DFT results

Formula  Symmetry  Case  Method  Result
BaIn2Te4  Cccm  I substituting for Te (site 1 of 2), 1 in 16  r²SCAN  calculated widest DOS gap near the Fermi level EF 1.199 eV; calculated energy gap between occupied and unoccupied states 0.000 eV
ZrIr₅P  P4/mmm, No. 123  Zr-site Na, 1 out of 4  GGA-PBEsol  substitution energy E_sub 6.10 eV
Ga₃Al₅As₈  Pmm2, No. 25  Ga-site Sn (site 2 of 2), 1 out of 6  HSE  calculated widest DOS gap near the Fermi level EF 1.675 eV; calculated energy gap between occupied and unoccupied states 0.000 eV
Sc₃Te₄  Pbam, No. 55  neutral vacancy on the Sc sublattice (site 2 of 2), cell size N_atoms = 28  r2SCAN+SOC  near-Fermi-level density of states (DOS, window half-width ≈ 0.4 eV) 0.167 states/eV per atom
Cu2ZnAsS4  I-42m  Cl substituting for S, 1 in 16  DFT-LDA  near-Fermi-level density of states (DOS, window half-width ≈ 0.4 eV) 0.297 states/eV per atom
Al₂PSb  R3m, No. 160  (112̄0) surface plane, film thickness 8.2 Å  r²SCAN  CBM depth below vacuum 4.16 eV
Rh₅Cu  P4/mmm, No. 123  -  DFT-LDA  near-Fermi-level density of states (DOS, window half-width ≈ 0.2 eV) 1.340 states/eV per atom
Th4PNAs2O2  Pm  -  TASK  calculated E_gap 1.35 eV